Simulation summary

* MgTiO3 in No. 148, keeping the CdTiO3 lattice: rev-vdW-DF2 (remark: doubtful) orientationally averaged effective hole mass (harmonic average) 2.416 mₑ
* W3MoS6Se2 in No. 44, (010) biaxial strain, ε = -2%: PBE+D3(BJ) orientationally averaged effective hole mass (harmonic average) 0.828 mₑ, energy relative to the unstrained structure 13.38 meV atom⁻¹, mean in-plane stress σ∥ (positive = tensile) -6.005 GPa
* tausonite (SrTiO3), -3% uniaxial strain parallel to [111]: rSCAN orientationally averaged effective hole mass (harmonic average) 1.176 mₑ
* Ba2ZrTiO6 in P4mm: DFT (PBE) (remark: doubtful) orientationally averaged effective hole mass (harmonic average) 1.226 mₑ